DFT-LDA run on WSeTe, sheet finished: calculated band gap = 1.50 eV
r²SCAN run on CuNiInSb (copper nickel indium antimonide) (space group Pm, No. 6), superlattice with a 1 + 1 repeat (remark: doubtful: it includes the strain energy of another functional's geometry) finished: formation energy = -0.03 eV per atom
PBE+D3(BJ) run on RbNaLi2Se4 (rubidium sodium lithium selenide) (space group P-6m2, No. 187), superlattice with a 3 + 3 repeat finished: electron effective mass = 0.49 electron masses
DFT-LDA run on cobalt ditelluride, freestanding sheet, bilayer, parallel stacking, Te above subsurface Te finished: work function = 4.99 eV
GGA-PBEsol run on hafnium ditelluride, freestanding sheet finished: work function = 4.70 eV
DFT-LDA run on MnBi2Te4 (manganese bismuth telluride), freestanding sheet finished: ionization energy = 4.87 eV
HSE06@PBE run on PbSe, sheet, two layers, turned 180°, Pb over a hollow finished: calculated smallest direct gap = 1.054 eV
DFT-LDA run on BaCaNb2O6 (barium calcium niobium oxide) (space group Amm2, No. 38) (remark: doubtful) finished: density of states within about 0.4 eV of the Fermi level = 0.250 states/eV per atom
GGA-PBE run on fcc palladium (remark: doubtful) finished: density of states within about 0.4 eV of the Fermi level = 1.686 states/eV per atom
GGA-PBE run on In4AlGaSb6 (space group P3m1), 2 + 2 superlattice finished: formation energy = -0.11 eV per atom
RPBE run on MnNiSi (space group P63/mmc) finished: density of states within about 0.4 eV of the Fermi level = 0.659 states/eV per atom, spin polarisation near the Fermi level = -16.65 %, largest spin moment on one atom = 2.284 μB
PBE+D3(BJ) run on Sb2SeTe2, sheet, two layers, turned 180°, Te over Sb finished: binding energy of the two layers = 0.416 J/m²
r²SCAN run on SrCaN (strontium calcium nitride) (space group P2/m, No. 10), superlattice with a 1 + 1 repeat finished: calculated band gap = 0.00 eV
PBE+D3(BJ) run on InSbTe3, freestanding sheet, bilayer, parallel stacking, Te above subsurface Te (remark: doubtful: the gap is so narrow that the bands may be crossed or inverted) finished: calculated smallest direct gap = 0.627 eV
DFT-LDA run on tantalum disulfide, freestanding sheet, two monolayers stacked with a 180° twist, sulfur above sulfur finished: density of states within about 0.2 eV of the Fermi level = 0.534 states/eV per atom
r²SCAN run on InGaSbAs (space group R3m) (remark: doubtful: it includes the strain energy of another functional's geometry) finished: formation energy = -0.33 eV per atom
GGA-PBEsol run on BaSrO4 (barium strontium oxide) (space group Amm2, No. 38), superlattice with a 1 + 1 repeat finished: volume = 19.1 Å³ per atom
LAK run on rock-salt titanium nitride (space group Fm-3m, No. 225) finished: density of states within about 0.4 eV of the Fermi level = 0.424 states/eV per atom
GGA-PBE run on PdPtAs4 (space group P-1), 1 + 1 superlattice (remark: doubtful: it includes the strain energy of another functional's geometry) finished: formation energy = -0.30 eV per atom
WC run on Y-Ir-Mg compound YIrMg (space group Imma, No. 74) finished: density of states within about 0.4 eV of the Fermi level = 0.582 states/eV per atom
GGA-PBEsol run on Ti-Nb-Ru compound TiNbRu2 (space group P4/mmm, No. 123) finished: lattice constant a = 3.056 Å, lattice constant c = 6.310 Å, density = 9.661 g/cm³, mean distance to the nearest neighbour = 2.651 Å, mean distance from Nb to its 14 nearest neighbours = 2.883 Å
DFT-LDA run on SnGeTeSe (space group Cm, No. 8), superlattice with a 2 + 2 repeat finished: volume = 26.2 Å³ per atom
GGA-PBEsol run on Ga4In2AsPSb4 (space group P3m1, No. 156), superlattice with a 2 + 2 repeat finished: density = 5.451 g/cm³, mean distance to the nearest neighbour = 2.556 Å, lattice constant a = 4.299 Å, lattice constant c = 41.92 Å, mean distance from As to its 4 nearest neighbours = 2.589 Å, mean distance from P to its 4 nearest neighbours = 2.539 Å
r²SCAN run on Mg-Sc-Au compound MgScAu6 (space group P-3m1, No. 164), superlattice with a 2 + 2 repeat finished: density = 14.63 g/cm³, mean distance to the nearest neighbour = 2.911 Å, lattice constant a = 5.856 Å, lattice constant c = 9.560 Å, mean distance from Sc to its 12 nearest neighbours = 2.930 Å, mean distance from Mg to its 12 nearest neighbours = 2.921 Å